First-principles data

TiSc2Ag2S6 (P-31m), 300 K | r²SCAN | phonon thermal conductivity in the a direction inside one 100 nm grain: 1.3 W m-1 K-1 | intragrain lattice thermal conductivity along b for a grain size of 100 nm: 1.3 W m-1 K-1 | intragrain lattice thermal conductivity along c for a grain size of 100 nm: 0.50 W m-1 K-1
orthorhombic perovskite CoNdO3, 600 K | r²SCAN+U | phonon thermal conductivity in the a direction inside one 100 nm grain: 2.6 W m-1 K-1 | intragrain lattice thermal conductivity along b for a grain size of 100 nm: 2.3 W m-1 K-1 | intragrain lattice thermal conductivity along c for a grain size of 100 nm: 2.7 W m-1 K-1
CoAlO3 (R-3), at 600 K | r²SCAN+U | phonon thermal conductivity in the a direction inside one 100 nm grain: 13 W m-1 K-1 | intragrain lattice thermal conductivity along b for a grain size of 100 nm: 13 W m-1 K-1 | intragrain lattice thermal conductivity along c for a grain size of 100 nm: 11 W m-1 K-1
CdO (P63mc), at 300 K | r²SCAN | phonon thermal conductivity in the a direction inside one 100 nm grain: 7.6 W m-1 K-1 | intragrain lattice thermal conductivity along b for a grain size of 100 nm: 7.6 W m-1 K-1 | intragrain lattice thermal conductivity along c for a grain size of 100 nm: 6.7 W m-1 K-1
Sr2NCl (R-3m), 300 K | r²SCAN | phonon thermal conductivity in the a direction inside one 100 nm grain: 4.2 W m-1 K-1 | intragrain lattice thermal conductivity along b for a grain size of 100 nm: 4.2 W m-1 K-1 | intragrain lattice thermal conductivity along c for a grain size of 100 nm: 1.8 W m-1 K-1
Mn3PS8 (R-3m), 600 K | r²SCAN+rVV10 | phonon thermal conductivity in the a direction inside one 100 nm grain: 14 W m-1 K-1 | intragrain lattice thermal conductivity along b for a grain size of 100 nm: 14 W m-1 K-1 | intragrain lattice thermal conductivity along c for a grain size of 100 nm: 0.83 W m-1 K-1
SnI4O12 (P-1), 300 K | r²SCAN+rVV10 | phonon thermal conductivity in the a direction inside one 100 nm grain: 1.7 W m-1 K-1 | intragrain lattice thermal conductivity along b for a grain size of 100 nm: 1.4 W m-1 K-1 | intragrain lattice thermal conductivity along c for a grain size of 100 nm: 1.7 W m-1 K-1
BaRuCl6 (C2/c), at 300 K | r²SCAN+rVV10 | phonon thermal conductivity in the a direction inside one 100 nm grain: 0.93 W m-1 K-1 | intragrain lattice thermal conductivity along b for a grain size of 100 nm: 0.62 W m-1 K-1 | intragrain lattice thermal conductivity along c for a grain size of 100 nm: 0.72 W m-1 K-1
Ga4CdSb4S (R3m), 600 K | r²SCAN+rVV10 | phonon thermal conductivity in the a direction inside one 100 nm grain: 3.6 W m-1 K-1 | intragrain lattice thermal conductivity along b for a grain size of 100 nm: 3.6 W m-1 K-1 | intragrain lattice thermal conductivity along c for a grain size of 100 nm: 1.9 W m-1 K-1
TiPtSr2O6 (P2_1/c), 600 K | r²SCAN | phonon thermal conductivity in the a direction inside one 100 nm grain: 2.1 W m-1 K-1 | intragrain lattice thermal conductivity along b for a grain size of 100 nm: 2.1 W m-1 K-1 | intragrain lattice thermal conductivity along c for a grain size of 100 nm: 1.9 W m-1 K-1
Dy2HfS5 (Pnma), at 300 K | r²SCAN | phonon thermal conductivity in the a direction inside one 100 nm grain: 1.6 W m-1 K-1 | intragrain lattice thermal conductivity along b for a grain size of 100 nm: 2.3 W m-1 K-1 | intragrain lattice thermal conductivity along c for a grain size of 100 nm: 2.3 W m-1 K-1
CoCaP2O7 (P-1), 600 K | r²SCAN+U | phonon thermal conductivity in the a direction inside one 100 nm grain: 1.3 W m-1 K-1 | intragrain lattice thermal conductivity along b for a grain size of 100 nm: 1.4 W m-1 K-1 | intragrain lattice thermal conductivity along c for a grain size of 100 nm: 1.6 W m-1 K-1
o-MnErO3, 600 K | r²SCAN+U | phonon thermal conductivity in the a direction inside one 100 nm grain: 2.1 W m-1 K-1 | intragrain lattice thermal conductivity along b for a grain size of 100 nm: 2.8 W m-1 K-1 | intragrain lattice thermal conductivity along c for a grain size of 100 nm: 2.3 W m-1 K-1
InAgGeS4 (I-4), 300 K | r²SCAN+rVV10 | phonon thermal conductivity in the a direction inside one 100 nm grain: 1.2 W m-1 K-1 | intragrain lattice thermal conductivity along b for a grain size of 100 nm: 1.2 W m-1 K-1 | intragrain lattice thermal conductivity along c for a grain size of 100 nm: 1.4 W m-1 K-1
SnRbIO6 (P6_322), 300 K | r²SCAN | phonon thermal conductivity in the a direction inside one 100 nm grain: 4.8 W m-1 K-1 | intragrain lattice thermal conductivity along b for a grain size of 100 nm: 4.8 W m-1 K-1 | intragrain lattice thermal conductivity along c for a grain size of 100 nm: 0.88 W m-1 K-1
AlAg2BO4 (I-4), 300 K | r²SCAN | phonon thermal conductivity in the a direction inside one 100 nm grain: 2.5 W m-1 K-1 | intragrain lattice thermal conductivity along b for a grain size of 100 nm: 2.5 W m-1 K-1 | intragrain lattice thermal conductivity along c for a grain size of 100 nm: 2.1 W m-1 K-1